Within DFT-HSE06, A-type Dy₂O₃ (remark: doubtful) is found to have a theoretical bandgap of 5.15 eV. When Dy2O3 (Ia-3) is measured, the band gap is 5.0 eV. NbNi₁₂Sb₂Zr (I4/mmm) was studied in DFT-PBEsol, where its E_f equals -0.27 eV per atom. Within DFT-PBEsol, CuF₆Li₃ (R3) (remark: doubtful: the cells may be in different spin or electronic states, so their differences needn't come from the stated change) is found to have an E_f of -2.35 eV per atom. Pd₂Ti₅ (I4/mmm) was studied in PET-OMat-S (machine-learned potential), where its lowest zone-center optical phonon frequency (negative if imaginary) equals 54.81 cm^-1. B₂C₂LiNa (P6̄m2) (+3% uniaxial strain along [0001]) was studied in DFT-PBEsol, where its CBM effective mass equals 1.01 mₑ. Within PET-OMat-S (machine-learned potential), AgPS₃ (Immm) is found to have a lowest zone-center optical phonon frequency (negative if imaginary) of -89.00 cm^-1. Ag₂CdS₃SiTe (Cm) (+2.4% biaxial strain in the (001) plane) was studied in DFT-HSE06, where its theoretical bandgap equals 1.46 eV. C₆Cl₄S₄ (P2₁/c) (+1.2% uniaxial strain along [001]) was studied in r2SCAN+D3(BJ), where its distance from sulfur to the furthest atom in its first coordination sphere equals 1.759 Å and its mean transverse normal strain equals -0.860 %. A 2D form of S₂Ta was studied in DFT-r2SCAN, where its mean NN distance equals 2.471 Å, its distance between the outermost atomic planes equals 3.023 Å, its unit-cell parameter a equals 3.386 Å and its average Ta-site bond length (6 nearest neighbors) equals 2.471 Å. Within HSE12, Cd₂Ga₂Sn₃ (P1̄) (P-1 order with 50% unlike pairs) is found to have a near-Fermi-level density of states (DOS, window half-width ≈ 0.4 eV) of 0.358 states/eV per atom. Within DFT-PBEsol, Ag₅Pt₃ (P4/mmm) (remark: without LO-TO splitting) is found to have a highest optical phonon frequency at Γ of 185 cm^-1. Au₂CO₃ (P2₁/m) was studied in HSEsol, where its theoretical bandgap equals 1.40 eV. Na₃NbSe₂Te₂ (Fmm2) was studied in HISS, where its CBM effective mass equals 1.03 mₑ. Within SevenNet-l3i5 (machine-learned potential), B₂SSbZr₄ (P6̄m2) is found to have an incompressibility of 131 GPa. Within DFT-HSE06, GaO₆Y₃ (Cmc2₁) (+2% biaxial strain in the (001) plane, other dimensions held) (remark: doubtful) is found to have a directionally averaged hole effective mass (harmonic mean) of 1.750 mₑ. Within DFT-r2SCAN, GeMo₂Si₃V₄Zr₂ (C2) (on the lattice of Zr2Ta4Mo2Si3Ge) is found to have a near-Fermi-level density of states (DOS, window half-width ≈ 0.4 eV) of 0.915 states/eV per atom.